DFT results

With HSE06, we obtain for orthorhombic B<sub>2</sub>IrMo<sub>2</sub> (space group Pnnm) (r2SCAN structure, axes c < a < b) a ballistic conductance per unit area across the (001) plane of 0.425 ×10¹⁵ S/m², a ballistic conductance per unit area across the (100) plane of 0.401 ×10¹⁵ S/m², a ballistic conductance per unit area across the (010) plane of 0.566 ×10¹⁵ S/m², a ballistic conductance per unit area across the (110) plane of 0.496 ×10¹⁵ S/m², a ballistic conductance per unit area across the (101) plane of 0.425 ×10¹⁵ S/m² and a ballistic conductance per unit area across the (011) plane of 0.451 ×10¹⁵ S/m².
With HSE06, we obtain for an interstitial W atom in α-O<sub>2</sub>Te (remark: this charge state isn't settled) a d<sub>min</sub>(W–O), q = +5 of 1.77 angstrom, a d<sub>min</sub>(W–O), q = +4 of 1.75 angstrom, a d<sub>min</sub>(W–O), q = +3 of 1.79 angstrom and a d<sub>min</sub>(W–O), q = 0 of 1.80 angstrom.
Calculations on acetylacetone (enol) adsorbed on amorphous Ta<sub>2</sub>O<sub>5</sub> with 4.7 OH per 100 Å² of surface (1.27 nm² cell, gas at 10 Pa) with transition-state theory on rev-vdW-DF2//r2SCAN+rVV10 (remark: not checked against measurements; one patch of a glass that a learned potential made; the slab has a lower form) yield a log10 θ<sub>mol</sub>,eq (fractional, non-reactive) at 250 °C of -4.3.
With HSE06 on r2SCAN geometries, we obtain for an O atom (bonded to 2 In, 1 Ga and 1 Zn at 1.85 to 2.24 Å) in InGaZnO<sub>4</sub> (amorphous) (defect-free, quenched sample 6) (remark: such values missed their lab check; a learned potential made the glass) an electric quadrupole coupling constant C_Q of the O-17 nucleus of 3.92 MHz.
Calculations on the reaction benzotriazole → C6H4N3* + H* (by N-H scission) on clean (0001) surface of ruthenium (1.01 nm² cell, gas at 10 Pa) with transition-state theory on optB88-vdW//r2SCAN+rVV10 (remark: r2SCAN+rVV10 missed its lab check on sticking probabilities; with estimated vibrations) yield a log10(r<sub>net</sub> / s⁻¹) per site at 150 °C, competing reactions neglected of 4.3, a log10(r<sub>net</sub> / s⁻¹) per site at 250 °C, competing reactions neglected of 4.3, a log10(r<sub>net</sub> / s⁻¹) per site at 350 °C, competing reactions neglected of 4.3 and a log10(r<sub>net</sub> / s⁻¹) per site at 450 °C, competing reactions neglected of 4.3.
With r2SCAN+rVV10, we obtain for wurtzite AlN containing 33.3 at.% lanthanum relative to total cations (stress-free, one quasi-random Al32La16N48 cell) an average Born effective charge of Al perpendicular to the c axis of 2.64 e, a mean Born dynamical charge of Al along [0001] or [001] (c axis) of 2.75 e, an average Born effective charge of La perpendicular to the c axis of 3.86 e, a mean Born dynamical charge of La along [0001] or [001] (c axis) of 3.92 e, an average Born effective charge of N perpendicular to the c axis of -3.05 e and a mean Born dynamical charge of N along [0001] or [001] (c axis) of -3.14 e.
Calculations on a Hf-on-Si substitution next to a C-on-Si substitution in β-N<sub>4</sub>Si<sub>3</sub> (charge -2, C1 symmetry) with r²SCAN yield a d<sub>min</sub>(C–N) at the defect of 1.309 angstrom and a total spin magnetic moment of 0 Bohr magnetons.
Calculations on a shorted BaTiO<sub>3</sub>-based FeCAP (P4mm phase, (001) orientation) with V(001) electrodes (17 cation planes thick, ending in TiO2, bcc V strained to fit the film, abrupt single-domain model) with HSE06 band edges on the r2SCAN+rVV10 line-up (remark: this method missed its lab check; the electrode is strained by up to 5.9%; carriers spilled into the film in r2SCAN+rVV10, so barriers and fields reflect a pinned band edge, not the interface) yield a Schottky barrier for electrons Φ<sub>Bn</sub> (P away from the contact) of 0.41 eV, a Φ<sub>n</sub> (P pointing toward the interface) of 0.19 eV, a hole Schottky barrier height with polarization pointing away from the interface of 2.91 eV and a p-type Schottky barrier with polarisation pointing towards the interface of 3.13 eV.
Calculations on the gas-phase reaction Al(CH3)ClF → AlF + CH3Cl with r2SCAN-D4//PBE0-D3(BJ) (remark: not checked against measurements) yield a molar reaction enthalpy at 298 K of 308.2 kJ mol⁻¹.
Calculations on bond scission of ScS⁺ in vacuum leading to separated Sc⁺ and S with ωB97M-V//ωB97X-D3(BJ) (remark: not checked against measurements) yield a D(0 K) of 4.50 eV.
With PBE0-D3(BJ)//ωB97X-D3(BJ), we obtain for the gas-phase dissociative electron attachment e⁻ + MnCp2 → MnCp + Cp⁻ (remark: not checked against measurements; a ground state's spin is unsure) a reaction threshold energy from thermochemistry at 0 K of 0.77 eV.
Calculations on gaseous Ti(C5Me5)(OMe)2 (name: dimethoxo(pentamethylcyclopentadienyl)titanium) with ωB97M-V//ωB97X-D3(BJ) (remark: a ground state's spin is unsure; more diffuse functions might bind the anion more; the ion is at best metastable) yield a Ti 3d character of the excess-electron orbital in the relaxed anion of 72 %, a Ti 4s character of the excess-electron orbital in the relaxed anion of 16 %, a C 2p character of the excess-electron orbital in the relaxed anion of 6 % and a √⟨r²⟩ of the excess-electron orbital at the anion's equilibrium structure of 1.8 angstrom.
With PBEsol, we obtain for LaYbO<sub>3</sub> perovskite (stress-free, space group Pnma, pseudocubic axes a ≤ b ≤ c, single domain at 0 K and fixed strain) a static dielectric constant along a of 29.1, a static κ along the b axis of 29.1 and a static relative permittivity along the c axis of 39.6.
Calculations on a 2-atom Al cluster on bare Ge(100), with buckled dimers (p(2×2)) (lowest form found, unreacted with the surface) with HSE06+D3(BJ)//r2SCAN+rVV10 (remark: the same calculation in r2SCAN+rVV10 missed its lab check; may include a change of the surface itself) yield a binding energy per atom relative to isolated adatoms (positive = bound) of 0.69 eV, an E_(N−1) + E<sub>1</sub> − E<sub>N</sub> (adsorbed clusters and isolated adatom) of 1.37 eV and an E<sub>b</sub>/n relative to isolated gas-phase atoms (positive = bound) of 3.54 eV.
Calculations on gaseous AlCl2(NEt2) (name: dichloro(diethylamido)aluminium) with ωB97M-V without VV10//ωB97X-D3(BJ) (remark: not checked against measurements) yield a mean static electronic polarizability volume α′ of 16.2 Å^3.
Calculations on the process SiCl(OH)(g) + e⁻ → Si(OH)(g) + Cl⁺(g) + 2e⁻ with r2SCAN-D4//ωB97X-D3(BJ) (remark: not checked against measurements) yield a reaction threshold energy from thermochemistry at 0 K of 17.65 eV.
Calculations on the reaction Ru(EtCp)2 → C14H17Ru* + H* (by C-H scission; Ru(EtCp)2 = bis(ethylcyclopentadienyl)ruthenium) on clean (110) surface of molybdenum (1.12 nm² cell) with RPBE//r2SCAN+rVV10 (remark: r2SCAN+rVV10 missed its lab check on barriers; crowded by its periodic images; the adsorbed molecule has a nearly broken bond) yield an activation barrier relative to the adsorbed state of 0.27 eV.
Calculations on the second intermediate in the aqueous cleavage of the Si-Ge bond of SiH3-GeH3 (a cluster model of SiGe) by F⁻ (3 further explicit waters, etchant at 1 mol/L, associative path; at this point: with the bond broken and a new group on the center) with ωB97M-V/SMD//B3LYP-D4 yield a Si–Ge(leaving group) Wiberg bond index of 0.07, an IAO partial charge of the central Si of 1.01 e, an IAO charge on the leaving Ge of -0.33 e and a WBI(Si–F, new bond) of 0.54.
Calculations on As-doped 3C-SiC (F-43m, 7.6×10²⁰ cm⁻³, 1.56% of Si sites substituted) (periodic array of neutral dopants, at the undoped r2SCAN lattice, no spin-orbit coupling) with LAK on r2SCAN geometries (remark: the same calculation in HSE06 missed its lab check) yield a calculated ΔE<sub>g</sub> (undoped host, same electron density, jellium background) of -0.025 eV, an electron optical effective mass (undoped host, same electron concentration, jellium background) of 0.350 m0 and a Drude plasma frequency of the pristine host with the same electron concentration and a uniform compensating background of 1.72 eV.
With r²SCAN, we obtain for a vacancy of N next to interstitial H in wurtzite GaN (space group P63mc) (charge +2, C3v symmetry, local vibrational mode: the 2nd highest of 2) (remark: the H fills the vacancy; may lie within the host's longitudinal optical band) a mode frequency (harmonic) of 767 cm⁻¹ and a vibrational wavenumber in the harmonic approximation using a cell with 72 sites and a single k point of 765 cm⁻¹.
Calculations on the reaction Al(N(CH3)2)(CH3)2* → Al(N(CH3)2)(CH3)* + CH3* on Al/Sc-terminated Al3Sc(111) with harmonic transition-state theory on RPBE//rev-vdW-DF2 yield a log10(k<sub>f</sub>/s⁻¹) at 200 °C of 7.2, a log10(k<sub>f</sub>/s⁻¹) at 300 °C of 8.2, a log10(k<sub>f</sub>/s⁻¹) at 400 °C of 8.9, a log10(k<sub>rev</sub>/s⁻¹) at 300 °C, per site at unit coverages of 5.9 and a log10 of the reactive sticking probability at 300 °C of -8.2.
Calculations on Si–Si bond breaking by F⁻ attack on Si(SiH<sub>3</sub>)(OH)F-SiH<sub>3</sub> in water (cluster model for Si) (3 further explicit waters, etchant at 1 mol/L, associative path) with LC-ωPBE-D3(BJ)/SMD//B3LYP-D4 (remark: this method missed its lab check) yield a G<sub>rel</sub> of the reactant complex (RC) at 25 °C, with the infinitely separated reactants set to zero of 20.1 kJ mol⁻¹, a free-energy difference at 25 °C (first intermediate, an adduct, minus separated reactants) of 9.4 kJ mol⁻¹, a ΔG(TS2, Si–Si cleavage) vs. separated reactants at 25 °C of 67.4 kJ mol⁻¹, a ΔG of the second intermediate vs. separated reactants (bond broken, new group bound to the center, 25 °C) of 53.8 kJ mol⁻¹, a Gibbs energy ΔG of transition state 3 (involving 2 hydrogen transfers) at 25 °C referenced to the reactants at infinite separation of 61.3 kJ mol⁻¹ and a free energy of the product complex with respect to the isolated reactants at 25 °C of -93.8 kJ mol⁻¹.
Calculations on V_O + Cl near the interface of a-Al<sub>2</sub>O<sub>3</sub> on bixbyite In<sub>2</sub>O<sub>3</sub>(001) (4.7 Å into the bixbyite In2O3 from interface 1) with HSE06 (remark: one site in one model; not checked against measurements) yield a binding energy of Cl relative to a free Cl atom (positive if bound), charge state +1 before and after binding of 2.63 eV, a binding energy with respect to free atomic chlorine (positive if bound) for E<sub>F</sub> at the valence band edge of bixbyite-type In<sub>2</sub>O<sub>3</sub> of 0.03 eV, a Cl binding energy E<sub>b</sub> (free-atom reference, positive if bound, E<sub>F</sub> at bixbyite In<sub>2</sub>O<sub>3</sub> midgap) of 1.33 eV and an energy released on binding a free Cl atom with the Fermi level at the bottom of the conduction band of bixbyite In<sub>2</sub>O<sub>3</sub> of 2.63 eV.
With r2SCAN+rVV10, we obtain for BiCl<sub>3</sub> adsorbed on α-cristobalite SiO<sub>2</sub>(101) with 4.9 × 10¹⁴ single silanols per cm² (coverage 0.61 per nm², intact) a q<sub>ads</sub> (Bader, net) of 0.00 e and a ΔE<sub>vac</sub> on adsorption of 0.61 eV.